DFT results

## orthorhombic Mg2InBi(001) in #59, 10.5 Å thick
hybrid DFT (HSE06) results
remark: doubtful: it includes the strain energy of another functional's geometry
E_surf: 0.3 J/m2

## orthorhombic ScAu2Si(110) in #63, 11.1 Å thick
PET-MAD-S 1.6 (machine-learned potential) results
E_surf: 1.5 J/m2

## hexagonal cesium hydride(10-10) in #194, 14.9 Å thick
DFT (r2SCAN) results
E_surf: 0.2 J/m2

## RbPbTlBr6 in P312, (11-20) surface, 3.8 Å film
DFT (PBEsol) results
E_surf: 0.1 J/m2

## hexagonal Ta2VFe3(10-10) in #194, 8.4 Å thick
DFT (PBEsol) results
E_surf: 3.4 J/m2

## monoclinic Cu2CdSiS3Se(010) in #8, 3.9 Å thick
r²SCAN+D3(BJ)-ATM results
E_surf: 0.6 J/m2

## Sc2MoMn in P4mm, (110) surface, 6.4 Å film
DFT (PBEsol) results
E_surf: 1.6 J/m2

## rhombohedral MoPd2(0001) in #166, 13.4 Å thick
BLYP results
remark: doubtful: it includes the strain energy of another functional's geometry
E_surf: 0.6 J/m2

## monoclinic wolframite-type copper tungstate(010) in #13, 16.6 Å thick
HSEsol results
remark: not the ground state; doubtful: it includes the strain energy of another functional's geometry
E_surf: 1.1 J/m2

## monoclinic Pd3Ag8(001) in #12, 9.8 Å thick
DFT (LDA) results
remark: doubtful: it includes the strain energy of another functional's geometry
E_surf: 1.7 J/m2

## tetragonal Ga2SnTe(110) in #122, 8.7 Å thick
DFT (LDA) results
remark: doubtful: it includes the strain energy of another functional's geometry
E_surf: 0.6 J/m2

## tetragonal VWGeSi3(110) in #99, 11.3 Å thick
DFT (r2SCAN) results
E_surf: 2.2 J/m2

## orthorhombic Cd5S3SeTe(100) in #44, 6.4 Å thick
r²SCAN+SOC results
remark: doubtful: it includes the strain energy of another functional's geometry
E_surf: 0.4 J/m2

## tetragonal Ta7Nb(100) in #139, 7.0 Å thick
DFT (PBEsol) results
E_surf: 2.6 J/m2

## monoclinic scandium(III) telluride(010) in #11, 6.1 Å thick
DFT (LDA) results
remark: doubtful: it includes the strain energy of another functional's geometry
E_surf: 0.8 J/m2

## orthorhombic CsK2CdF5(100) in #71, 8.7 Å thick
DFT (LDA) results
remark: doubtful: it includes the strain energy of another functional's geometry
E_surf: 0.4 J/m2

## monoclinic FeCo2(001) in #12, 4.0 Å thick
SOGGA results
remark: doubtful: it includes the strain energy of another functional's geometry
E_surf: 2.7 J/m2

## Pt4Cu5 in I4/mmm, (100) surface, 3.9 Å film
MEAM (force field) results
E_surf: 1.7 J/m2

## cubic CrMnIrSi(110) in #216, 6.2 Å thick
DFT (r2SCAN) results
remark: doubtful: it includes the strain energy of another functional's geometry
E_surf: 2.4 J/m2

## monoclinic Al2Si2O7(010) in #12, 12.2 Å thick
r²SCAN+D3(BJ) results
E_surf: 1.5 J/m2

## orthorhombic La5PAs4(010) in #71, 6.1 Å thick
DFT (PBEsol) results
E_surf: 0.6 J/m2

## hexagonal Ba3MnN3(0001) in #176, 13.6 Å thick
BLYP results
remark: doubtful: it includes the strain energy of another functional's geometry
E_surf: 0.4 J/m2

## lapieite (CuNiSbS3), (010) surface, 3.7 Å thick
PET-OMat-S (machine-learned potential) results
E_surf: 0.4 J/m2

## tetragonal Co3PdNi2(101) in #123, 4.9 Å thick
HISS results
remark: doubtful: it includes the strain energy of another functional's geometry
E_surf: 1.4 J/m2

## CeCuOTe in P4/nmm, (100) surface, 8.1 Å film
DFT (LDA) results
remark: doubtful: it includes the strain energy of another functional's geometry
E_surf: 0.8 J/m2

## hexagonal cesium magnesium bromide(10-10) in #194, 6.5 Å thick
DFT (r2SCAN) results
E_surf: 0.1 J/m2

## tetragonal Ti2WB2(100) in #127, 9.0 Å thick
DFT (LDA) results
remark: doubtful: it includes the strain energy of another functional's geometry
E_surf: 3.8 J/m2

## monoclinic Mn3Pd7(100) in #12, 6.8 Å thick
DFT (PBEsol) results
remark: not the ground state
E_surf: 1.9 J/m2

## trigonal PdAuCuSn2(11-20) in #156, 6.6 Å thick
DFT (PBEsol) results
E_surf: 0.9 J/m2

## rhombohedral Ag5Al3(11-20) in #160, 5.8 Å thick
EAM (force field) results
E_surf: 1.1 J/m2

## orthorhombic BaNCOI(001) in #62, 11.8 Å thick
DFT (r2SCAN) results
E_surf: 0.3 J/m2

## orthorhombic Ca3CrN3(001) in #63, 10.0 Å thick
PET-OMat-S (machine-learned potential) results
E_surf: 0.6 J/m2